| crystal | space group | case | functional | remark | electron work function [eV] |
|---|---|---|---|---|---|
| intermetallic Nb4W3Mo4 | - | (110)-oriented film, about 9 Å thick (on the ordered crystal's own axes), with Cr for the outermost W | DFT-LDA | - | 4.02 |
| hexagonal intermetallic Ca2Mg3Ag (10-10) surface | P63/mmc | 10.5 Å film | DFT (r2SCAN) | - | 3.08 |
| tetragonal intermetallic Ba5Sr4 (100) surface | I4/mmm | 21.5 Å film | HISS | - | 2.39 |
| tetragonal MgHfSb (magnesium hafnium antimonide) | P4/nmm | (001) facet, 22.0 Å film | DFT (r2SCAN) | - | 3.82 |
| tetragonal ordered LaSe0.8S0.2 (100) surface | I4/mmm | 6.3 Å film | DFT (PBEsol) | - | 2.45 |
| monoclinic intermetallic Ir8Ni3 (100) surface | C2/m | 8.1 Å film | optB88-vdW | - | 5.15 |
| WPd2 | Immm | (100) surface, 5.5 Å film | DFT-LDA | - | 4.90 |
| CuCrS2 | R3m | (11-20) surface, 5.2 Å film | DFT (PBEsol) | - | 4.99 |
| Sr2ScZrO6 | P21/c | (010) surface, 8.7 Å film | DFT (r2SCAN) | - | 6.46 |
| trigonal intermetallic IrCo4Ag3 (11-20) surface | P3m1 | 4.0 Å film | r2SCAN+rVV10 | - | 4.39 |
| cubic intermetallic Rh3Sn (111) surface | Pm-3m | 9.0 Å film | DFT (r2SCAN) | - | 4.70 |
| rhombohedral ordered In0.75Ga0.25N (11-20) surface | R-3m | 8.0 Å film | vdW-DF2 | - | 4.70 |
| monoclinic intermetallic Ba2Al (010) surface | C2/m | 9.1 Å film | DFT (r2SCAN) | - | 2.24 |
| PuOs2Si2 | I4/mmm | (100) surface, 4.1 Å film | DFT (PBEsol) | - | 4.44 |
| orthorhombic intermetallic CaRhZn (010) surface | Pnma | 4.4 Å film | hybrid DFT (HSE06) | - | 3.13 |
| hexagonal intermetallic ThCd2 (11-20) surface | P6/mmm | 5.0 Å film | DFT (r2SCAN) | - | 3.89 |
| tetragonal LaIrRhAs2 (lanthanum iridium rhodium arsenide) | P4/nmm | (100) facet, 8.6 Å film | DFT (r2SCAN) | - | 3.99 |
| rhombohedral intermetallic MgCu2Zn4 (0001) surface | R-3m | 18.5 Å film | DFT-LDA | - | 4.16 |
| trigonal intermetallic La2Pd6Al (10-10) surface | P-3m1 | 9.9 Å film | DFT (PBEsol) | - | 3.37 |
| Hf4C3N | P4/mmm | (110) surface, 6.9 Å film | SOGGA | doubtful | 3.31 |
| ScHfIr2 | P4/mmm | (110) surface, 6.6 Å film | DFT (r2SCAN) | - | 4.34 |
| monoclinic intermetallic Fe2Co2Al7 (010) surface | C2/m | 11.1 Å film | HSE03 | - | 3.98 |
| orthorhombic YGeBi (001) surface | Cmcm | 12.4 Å film | DFT (PBEsol) | - | 3.86 |
| hexagonal intermetallic Hf2TiAl3 (10-10) surface | P63/mmc | 13.9 Å film | DFT (PBEsol) | - | 4.02 |